DFT results

second variant of the Σ17(530) grain boundary in cobalt with sulfur occupying interstice 1 by PET-OMATPES (a learned potential) -> mean segregation energy ΔE_seg per point defect -2.30 eV, grain boundary formation energy 0.464 J/m2, grain-boundary free volume 0.463 Å
Ru (20-23) GB with V_Ru (tight site) by LDA (CP2K, on a learned potential's structure) -> specific resistance γ_R 0.6728 fΩ m²
substitutional P on Si site 4 of plane 3, with 4 Si nearest neighbors, in sample 14 of an amorphous Ti0.50Si0.50 contact to Si by a tunnelling model on r2SCAN (our DFT code, unrelaxed) -> log₁₀ of the contact resistance-area product in Ω·cm² -9.41
atom of gallium inserted among 1 Ti and 5 Ge neighbours in a void of the amorphous Ti0.50Ge0.50 contact film on Ge (sample no. 1, site no. 2) by HSE06 with spin–orbit coupling -> segregation energy ΔE_seg vs. bulk 0.316 eV, shift in the Schottky barrier for electrons -0.133 eV
clean Σ5(210) Cu GB by PET-MAD (a learned potential) -> grain boundary formation energy 0.972 J/m2, grain-boundary free volume 0.338 Å
insertion reaction SiCl2 + H3Si–Cl → H3Si–SiCl2–Cl by MP2 (Psi4) -> E(separated reactants) − E(complex) 16.95 kJ mol⁻¹, insertion barrier height 42.99 kJ mol⁻¹, reaction energy E_rxn -154.51 kJ mol⁻¹
P_Ge at the a-Ti0.50(Si,Ge)0.50/Si0.5Ge0.5 interface (layer 3, site 4, neighbors: 4 Si, sample 2) by HSE06 with spin–orbit coupling -> segregation energy ΔE_seg vs. bulk -0.29 eV, shift in the Schottky barrier for electrons -0.210 eV
molecular (HO)3Si-OSiH3 by OrbMol (a learned potential, on PBE0 structures) -> bond energy E(Si–O) 6.115 eV, ΔE_rxn (with CF radical) -1.601 eV
Σ5(210) GB in Cu with interstitial C at site 2 and substitutional C at the expanded site by LDA (SIESTA, on a learned potential's structure, single-ζ) -> specific resistance γ_R 1.482 fΩ m²
substitutional In on Si site 3 of plane 2, with 4 Si nearest neighbors, in sample 3 of an amorphous Ti0.33Si0.67 contact to Si by PET-MAD (a learned potential, unrelaxed) -> segregation energy ΔE_seg vs. bulk -0.194 eV
oxygen on Re(0001) by RPA (GPAW) -> O chemisorption energy at 1/4 ML -3.80 eV, differential O chemisorption energy (1/4 → 1/2 ML) -3.77 eV
Σ5(310) Mo GB with C_i at site 1 by LDA (CP2K, unrelaxed, basis: double-ζ polarised, mesh ang: 28, transmission mesh ang: 130) -> specific resistance γ_R 1.234 fΩ m²
O–Si⁴⁺–O migration pathway of K around site 1 at the SiO2/Si(111) interface (model A, Si–O–Si = 117° and 117°, strain ε = -2.4%) by HSE06 (VASP, on relaxed structures) -> formation energy with respect to the atom in crystalline silicon -6.84 eV, energy difference for the hop (final minus initial) 3.77 eV
substitutional B on Si site 4 of plane 3, with 4 Si nearest neighbors, in sample 1 of an amorphous Zr0.50Si0.50 contact to Si by a tunnelling model on r2SCAN (VASP, relaxed) -> log₁₀ of the contact resistance-area product in Ω·cm² -9.32
Sb_Si at the a-Ti0.62(Si,Ge)0.38/Si0.5Ge0.5 interface (sample 1, layer 1, site 4, nearest neighbors: 2 Ti, 3 Ge) by PET-MAD (a learned potential, unrelaxed) -> segregation energy ΔE_seg vs. bulk -1.17 eV